Relaxed structures from a DFT study of C on O's site next to Si on Ga's site in Ga2O3 (C2/m); at a 3-fold site of O and a 4-fold site of Ga

They can include metastable forms, forms that only their symmetry keeps from distorting, and reference structures, such as a clean host or a free molecule. Many lattices were held, and may come from another functional. Learned potentials proposed many of the starting structures, and made any amorphous part.

A supercell with the defect (1 C, 31 Ga, 47 O and 1 Si atoms, net moment 1 μB), relaxed in r2SCAN:
80
Lattice="-7.5171 -1.5199 5.6388 -6.1283 7.5996 -0.0022 -4.7395 -7.5996 -5.6432" pbc="T T T"
O -8.826 -3.014 -5.267
Ga -6.948 -6.08 -4.605
Ga -6.94 -3.049 -4.584
O -5.04 -6.07 -4.28
O -11.174 -1.519 -4.271
Ga -4.041 -4.55 -3.984
Ga -10.19 -3.05 -3.995
Ga -10.188 0.006 -3.985
O -7.305 -7.599 -3.436
O -7.297 -4.56 -3.433
O -7.285 -1.564 -3.271
O -9.693 -6.093 -2.214
O -9.722 -3.061 -2.223
O -3.415 -1.575 -2.226
O -9.718 0.004 -2.215
O -9.751 3.062 -2.199
Ga -6.845 -4.566 -1.666
Si -6.816 -1.562 -1.667
Ga -12.965 -0.001 -1.663
Ga -6.801 1.475 -1.652
Ga -12.97 -3.045 -1.627
O -11.971 -4.567 -1.355
O -5.931 -2.957 -1.423
O -11.972 -1.521 -1.353
C -5.827 -0.122 -1.375
O -11.968 1.525 -1.37
O -5.823 3.047 -1.395
Ga -10.061 -4.573 -1.059
Ga -10.05 -1.531 -1.083
Ga -3.917 -0.007 -1.092
Ga -10.053 1.527 -1.052
Ga -10.058 -7.605 -1.048
Ga -3.912 -3.019 -1.031
O -8.072 -1.6 -0.543
O -8.167 -4.578 -0.358
O -14.296 -0.007 -0.351
O -2.051 -0.004 -0.367
O -14.29 -3.027 -0.28
O -8.195 1.548 -0.347
O -8.147 4.536 -0.337
O -10.233 -6.079 0.34
O -10.195 -3.022 0.336
O -10.184 -0.042 0.335
O -10.248 3.051 0.346
O -4.059 -1.6 0.395
O -16.343 -1.538 0.377
O -4.062 1.571 0.369
Ga -8.318 -3.07 1.025
Ga -8.316 0.048 1.034
Ga -14.458 1.504 1.045
Ga -8.34 3.048 1.045
Ga -14.463 -1.506 1.092
Ga -8.339 6.066 1.062
O -6.405 -0.005 1.336
O -12.549 -4.539 1.388
O -6.42 -3.054 1.355
O -12.546 -1.525 1.426
O -12.536 1.5 1.374
O -6.428 3.024 1.371
Ga -5.407 1.52 1.647
Ga -11.515 -3.042 1.674
Ga -5.42 -1.536 1.662
Ga -11.516 -0.006 1.665
Ga -11.554 3.029 1.682
O -8.642 -1.514 2.129
O -8.686 -4.573 2.191
O -14.871 0.022 2.199
O -8.698 1.53 2.206
O -8.683 4.547 2.238
O -10.962 0.031 3.413
O -11.083 6.071 3.444
O -11.066 3.056 3.452
Ga -8.249 -1.527 3.939
Ga -8.226 1.513 3.98
Ga -14.355 3.029 3.97
O -7.231 -0.016 4.245
O -13.366 4.564 4.247
Ga -11.438 1.513 4.588
Ga -11.458 4.561 4.616
O -9.543 1.543 5.298

A supercell with the defect (1 C, 31 Ga, 47 O and 1 Si atoms, net moment 1 μB), relaxed in HSE06:
80
Lattice="-7.5171 -1.5199 5.6388 -6.1283 7.5996 -0.0022 -4.7395 -7.5996 -5.6432" pbc="T T T"
O -8.824 -3.011 -5.259
Ga -6.947 -6.08 -4.602
Ga -6.938 -3.052 -4.585
O -5.036 -6.071 -4.283
O -11.169 -1.518 -4.277
Ga -4.049 -4.551 -3.985
Ga -10.193 -3.047 -3.996
Ga -10.191 0.005 -3.987
O -7.283 -7.599 -3.434
O -7.276 -4.56 -3.432
O -7.267 -1.564 -3.271
O -9.718 -6.091 -2.217
O -9.747 -3.059 -2.223
O -3.437 -1.58 -2.231
O -9.741 0.006 -2.215
O -9.773 3.062 -2.2
Ga -6.844 -4.564 -1.665
Si -6.814 -1.565 -1.666
Ga -12.958 0.001 -1.661
Ga -12.961 -3.044 -1.624
Ga -6.801 1.475 -1.649
O -5.936 -2.96 -1.42
O -11.977 -1.519 -1.35
C -5.826 -0.123 -1.366
O -11.974 1.528 -1.366
O -5.829 3.044 -1.392
O -11.974 -4.565 -1.349
Ga -10.06 -7.604 -1.053
Ga -10.064 -4.572 -1.06
Ga -10.051 -1.53 -1.084
Ga -3.913 -0.008 -1.1
Ga -10.056 1.528 -1.052
Ga -3.908 -3.019 -1.031
O -8.075 -1.603 -0.555
O -8.172 -4.578 -0.367
O -14.299 -0.006 -0.364
O -2.056 -0.003 -0.379
O -8.198 1.546 -0.352
O -14.291 -3.026 -0.29
O -8.147 4.534 -0.346
O -10.193 -3.022 0.347
O -10.181 -0.043 0.346
O -10.232 -6.079 0.35
O -4.054 -1.61 0.407
O -16.34 -1.538 0.386
O -4.059 1.577 0.38
O -10.243 3.05 0.357
Ga -8.317 -3.072 1.031
Ga -8.315 0.052 1.045
Ga -14.456 1.504 1.047
Ga -8.334 3.049 1.046
Ga -14.459 -1.506 1.088
Ga -8.337 6.065 1.068
O -6.401 -0.003 1.335
O -12.546 -4.541 1.383
O -6.417 -3.056 1.351
O -12.541 -1.527 1.419
O -12.53 1.501 1.367
O -6.421 3.027 1.365
Ga -5.412 1.522 1.643
Ga -11.522 -3.044 1.671
Ga -5.428 -1.537 1.655
Ga -11.524 -0.006 1.662
Ga -11.559 3.029 1.678
O -8.62 -1.514 2.134
O -8.663 -4.574 2.194
O -14.844 0.019 2.198
O -8.673 1.533 2.212
O -8.657 4.546 2.242
O -10.984 0.033 3.407
O -11.11 6.071 3.439
O -11.092 3.055 3.45
Ga -8.241 -1.526 3.944
Ga -8.22 1.516 3.986
Ga -14.347 3.028 3.973
O -7.237 -0.014 4.253
O -13.372 4.564 4.252
Ga -11.442 1.51 4.586
Ga -11.461 4.562 4.613
O -9.546 1.544 5.289

A supercell with the defect (1 C, 31 Ga, 47 O and 1 Si atoms, net moment 1 μB), relaxed in PBEsol:
80
Lattice="-7.5171 -1.5199 5.6388 -6.1283 7.5996 -0.0022 -4.7395 -7.5996 -5.6432" pbc="T T T"
O -8.827 -3.014 -5.269
Ga -6.947 -6.08 -4.601
Ga -6.939 -3.049 -4.584
O -5.038 -6.07 -4.282
O -11.171 -1.519 -4.27
Ga -4.043 -4.55 -3.983
Ga -10.189 -3.049 -3.992
Ga -10.188 0.006 -3.984
O -7.31 -7.599 -3.436
O -7.304 -4.559 -3.434
O -7.292 -1.562 -3.276
O -9.689 -6.093 -2.215
O -9.718 -3.06 -2.221
O -3.404 -1.577 -2.225
O -9.715 0.003 -2.214
O -9.746 3.061 -2.2
Ga -6.848 -4.567 -1.668
Si -6.814 -1.559 -1.665
Ga -12.965 0 -1.664
Ga -6.797 1.475 -1.652
Ga -12.97 -3.046 -1.629
O -11.974 -4.568 -1.356
O -5.929 -2.964 -1.421
C -5.819 -0.116 -1.369
O -11.972 1.525 -1.371
O -5.825 3.047 -1.398
O -11.978 -1.521 -1.35
Ga -10.06 -7.605 -1.051
Ga -10.065 -4.573 -1.061
Ga -10.056 -1.531 -1.084
Ga -3.914 -0.006 -1.095
Ga -10.055 1.527 -1.054
Ga -3.91 -3.02 -1.034
O -8.078 -1.596 -0.533
O -8.169 -4.578 -0.358
O -14.297 -0.007 -0.35
O -2.051 -0.004 -0.366
O -14.29 -3.025 -0.281
O -8.194 1.546 -0.349
O -8.145 4.536 -0.337
O -10.234 -6.079 0.339
O -10.199 -3.023 0.337
O -10.188 -0.041 0.335
O -10.247 3.05 0.346
O -4.057 -1.603 0.395
O -16.344 -1.537 0.376
O -4.06 1.572 0.369
Ga -8.32 -3.071 1.031
Ga -8.316 0.045 1.033
Ga -14.457 1.504 1.048
Ga -8.337 3.047 1.046
Ga -14.463 -1.505 1.094
Ga -8.337 6.065 1.066
O -6.4 -0.006 1.321
O -12.548 -4.539 1.389
O -6.42 -3.055 1.356
O -12.545 -1.524 1.436
O -12.533 1.501 1.374
O -6.424 3.025 1.37
Ga -5.407 1.52 1.646
Ga -11.516 -3.042 1.679
Ga -5.421 -1.538 1.66
Ga -11.516 -0.004 1.671
Ga -11.554 3.03 1.682
O -8.648 -1.514 2.131
O -8.693 -4.574 2.191
O -14.878 0.021 2.201
O -8.7 1.528 2.204
O -8.688 4.546 2.238
O -10.949 0.034 3.414
O -11.08 6.072 3.441
O -11.06 3.056 3.451
Ga -8.249 -1.526 3.939
Ga -8.228 1.513 3.977
Ga -14.353 3.03 3.969
O -7.233 -0.015 4.24
O -13.368 4.565 4.246
Ga -11.439 1.513 4.586
Ga -11.459 4.562 4.612
O -9.542 1.543 5.298

A supercell with the defect (1 C, 31 Ga, 47 O and 1 Si atoms, net moment 1 μB), relaxed in RPBE:
80
Lattice="-7.5171 -1.5199 5.6388 -6.1283 7.5996 -0.0022 -4.7395 -7.5996 -5.6432" pbc="T T T"
O -8.836 -3.015 -5.278
Ga -6.956 -6.081 -4.596
Ga -6.946 -3.049 -4.573
O -5.045 -6.068 -4.27
O -11.181 -1.52 -4.255
Ga -4.035 -4.549 -3.983
Ga -10.186 -3.051 -3.991
Ga -10.186 0.007 -3.983
O -7.36 -7.598 -3.429
O -7.353 -4.559 -3.428
O -7.327 -1.561 -3.261
O -9.639 -6.094 -2.219
O -9.669 -3.061 -2.228
O -3.358 -1.571 -2.228
O -9.667 0.004 -2.223
O -9.699 3.064 -2.207
Ga -6.853 -4.565 -1.67
Si -6.815 -1.556 -1.666
Ga -12.972 0 -1.665
Ga -6.797 1.47 -1.656
Ga -12.981 -3.047 -1.63
O -11.969 -4.568 -1.371
O -5.925 -2.956 -1.43
O -11.972 -1.523 -1.365
C -5.814 -0.121 -1.396
O -11.964 1.526 -1.386
O -5.817 3.047 -1.409
Ga -10.051 -7.607 -1.055
Ga -10.057 -4.573 -1.068
Ga -10.047 -1.53 -1.095
Ga -3.914 -0.006 -1.098
Ga -10.045 1.527 -1.064
Ga -3.907 -3.017 -1.043
O -8.059 -1.586 -0.522
O -2.04 -0.005 -0.351
O -8.158 -4.577 -0.346
O -14.282 -3.025 -0.265
O -14.286 -0.009 -0.335
O -8.182 1.548 -0.344
O -8.138 4.538 -0.324
O -10.243 -6.08 0.325
O -10.208 -3.022 0.324
O -10.197 -0.041 0.319
O -10.26 3.052 0.331
O -4.07 -1.593 0.38
O -16.353 -1.538 0.366
O -4.073 1.565 0.354
Ga -8.327 -3.072 1.037
Ga -8.319 0.039 1.028
Ga -14.472 -1.505 1.11
Ga -14.463 1.502 1.057
Ga -8.348 3.046 1.054
Ga -8.347 6.066 1.072
O -6.406 -0.007 1.335
O -12.553 -4.537 1.404
O -6.426 -3.055 1.372
O -12.55 -1.521 1.445
O -12.538 1.499 1.388
O -6.434 3.022 1.386
Ga -11.509 -3.039 1.684
Ga -5.415 -1.538 1.667
Ga -11.505 -0.005 1.675
Ga -5.401 1.518 1.652
Ga -11.546 3.029 1.686
O -8.693 -1.514 2.132
O -8.739 -4.576 2.196
O -14.929 0.023 2.21
O -8.748 1.524 2.204
O -8.74 4.546 2.243
O -10.905 0.031 3.412
O -11.009 3.056 3.447
O -11.029 6.071 3.438
Ga -8.259 -1.527 3.936
Ga -8.235 1.51 3.97
Ga -14.362 3.029 3.967
O -7.225 -0.018 4.224
O -13.361 4.564 4.234
Ga -11.43 1.514 4.58
Ga -11.451 4.562 4.606
O -9.532 1.542 5.31
